compound & space group & case & functional & a-axis length [angstrom] & unit-cell edge length b [angstrom] & lattice parameter c [angstrom] & ⟨d$_{NN}$⟩ (dopant site, 4-fold coordination) [angstrom] & relative change in volume per atom [%] \\
\hline
HgZn4Te5 & Cm & Al substituting for Zn (site 2 of 4), 1 in 12 & DFT-PBEsol & 7.571 & 4.382 & 17.91 & 2.679 & 1.433 \\